We ran a mean-field microkinetic model on rev-vdW-DF2 (worse than guessing on published processes) on thermal ALD of Ir on Ir(111) from Ir(CH2CHCHCH2)Cp, then CH3CH2I, then H2 (doses: 10 Pa for 2 s then 100 Pa for 10 s then 100 Pa for 10 s, with 5 s purges) (remark: this model missed its lab check; the model has no sink for the precursor's carbon, so any that stays limits growth; no growth of Ir, with solid C favoured; that may be false, as this functional puts deposition too far uphill) and found that its net Ir growth per cycle (200 °C) is 0.00 atoms/nm². We ran a mean-field microkinetic model on r²SCAN+rVV10//rev-vdW-DF2 (worse than guessing on published processes) on thermal ALD of IrSi on Si-terminated IrSi(011) (b < a < c setting) using IrCl(CO)3 followed by Si2H6 (doses: 10 Pa for 2 s then 100 Pa for 10 s, with 5 s purges) (remark: this model missed its lab check; growth from the precursor alone may be false; the model has no sink for the precursor's carbon, so any that stays limits growth; some by-products' volatility is assumed; unlimited, CVD-like growth from an endless supply of gas, off the film's composition; the amount may depend on the film's assumed reach) and found that its net Ir growth per cycle (400 °C) is 46 atoms/nm² and its net Si growth per cycle (400 °C) is 76 atoms/nm².